Computed values

[r²SCAN+rVV10] BaCu3GeO (I4/mmm, #139): magnetic moment = 0.00 μB/atom
[r²SCAN+rVV10] InGa3S5 (P21, #4): magnetic moment = 0.00 μB/atom
[r2SCAN] AgTi12B6O6N6 (P-62m, #189): magnetic moment = 0.00 μB/atom
[r2SCAN] Fe8AuAl (R3m, #160): magnetic moment = 2.13 μB/atom
[r2SCAN] Rh2Ir2Si3As (Pc, #7): magnetic moment = 0.00 μB/atom
[r²SCAN+rVV10] CsCa4Hg2TlC16 (P-3m1, #164): magnetic moment = 0.00 μB/atom
[rev-vdW-DF2] Sc2RhTe6 (P-31m): magnetic moment = 0.00 μB/atom
[r2SCAN] RaH2 (Fm-3m, #225): magnetic moment = 0.00 μB/atom
[r2SCAN] ZnGe2I6 (Cm, #8): magnetic moment = 0.00 μB/atom
[r2SCAN] ErNiIn (P-62m, #189) (remark: 4f moments left out): magnetic moment = 0.00 μB/atom
[r2SCAN] KTe4 (P21/c): magnetic moment = 0.00 μB/atom
[r2SCAN] W2B (tungsten hemiboride) (P3221, #154): magnetic moment = 0.00 μB/atom
[r2SCAN] Y4Pt7Ga6 (Im-3m): magnetic moment = 0.00 μB/atom
[r²SCANh] Sn3GeW4O16 (R3, #146): magnetic moment = 0.00 μB/atom
[r²SCAN+rVV10] YWB4 (Cmmm): magnetic moment = 0.00 μB/atom
[r²SCAN+rVV10] HfNb3S2 (P4mm): magnetic moment = 0.00 μB/atom